Simulation summary

trigonal BeCl2 [#164], 2D sheet, 3 layers / r²SCAN+D3(BJ) / mean distance to the nearest neighbour 2.252 Å / height between the outermost atoms 13.97 Å
ZrTiSeS2O3, 2D sheet / GGA-PBEsol / mean distance to the nearest neighbour 1.981 Å / height between the outermost atoms 5.997 Å / lattice constant a 3.293 Å / lattice constant b 4.806 Å / mean distance from S to its nearest neighbour 2.114 Å / mean distance from O to its nearest neighbour 1.882 Å
A-type Lu2O3 [P-3m1], (0001) surface, 5.8 Å film / GGA-PBE / mean distance to the nearest neighbour 2.229 Å / distance between the film's outermost nuclei 4.188 Å / shortest distance between two atoms 2.157 Å
ZrTa4C5 [C2/m], (100) surface, 4.6 Å film / GGA-PBEsol / mean distance to the nearest neighbour 2.042 Å / distance between the film's outermost nuclei 3.507 Å / shortest distance between two atoms 1.987 Å
monoclinic B4N3P [#8], (010) slab, 3.9 Å film / GGA-PBEsol / mean distance to the nearest neighbour 1.501 Å / distance between the film's outermost nuclei 2.581 Å / shortest distance between two atoms 1.401 Å
Al5PAs4 [I-4m2], (100) surface, 6.0 Å film / GGA-PBEsol / mean distance to the nearest neighbour 2.419 Å / distance between the film's outermost nuclei 4.477 Å / shortest distance between two atoms 2.351 Å
monoclinic ordered Ga0.5Al0.5N [#8], (010) slab, 7.9 Å film / GGA-PBE / mean distance to the nearest neighbour 1.873 Å / distance between the film's outermost nuclei 6.439 Å / shortest distance between two atoms 1.796 Å
hexagonal TiCoSi [#189], (10-10) slab, 20.6 Å film / GGA-PBEsol / mean distance to the nearest neighbour 2.386 Å / distance between the film's outermost nuclei 19.55 Å / shortest distance between two atoms 2.270 Å